Simulation summary

We ran DFT-HSE06 on a single Co atom adsorbed on a suspended 2H-WSe2 monolayer (remark: not checked against measurements) and found that its binding energy of the free neutral atom to the sheet (positive if bound) is 0.62 eV. We ran r²SCAN+rVV10 on an interstitial sulfur atom inside an isolated WS2 monolayer (2H polytype) with both in-plane lattice constants expanded by 2% (remark: the same atoms are lower as another defect; not checked against measurements) and found that its binding energy of the free neutral atom to the sheet (positive if bound) is -2.66 eV. When a single Cu atom adsorbed on a suspended 2H-MoS2 monolayer is calculated with DFT-HSE06 (remark: not checked against measurements), the binding energy of the free neutral atom to the sheet (positive if bound) is 0.96 eV. When an adatom of Bi on free-standing monolayer GaSe is calculated with rev-vdW-DF2 (remark: not checked against measurements), the binding energy of the free neutral atom to the sheet (positive if bound) is 0.30 eV. When substrate-free 1L-InSe with one adsorbed In atom is calculated with DFT-HSE06 (remark: depends on the cell's size; not checked against measurements), the binding energy of the free neutral atom to the sheet (positive if bound) is 1.11 eV. We ran r²SCAN+rVV10 on substrate-free 1L 2H-MoSe2 containing an intralayer Ni interstitial (remark: the same atoms are lower as another defect; not checked against measurements) and found that its binding energy of the free neutral atom to the sheet (positive if bound) is 2.52 eV. We ran rev-vdW-DF2 on substrate-free 1L 2H-MoTe2 containing an intralayer Cr interstitial (remark: its spin or shape changed in this method; not checked against measurements) and found that its binding energy of the free neutral atom to the sheet (positive if bound) is 2.76 eV. When K adsorbed on free-standing monolayer 1T-ZrS2 is calculated with r²SCAN+rVV10 (remark: depends on the cell's size; not checked against measurements), the binding energy of the free neutral atom to the sheet (positive if bound) is 3.09 eV.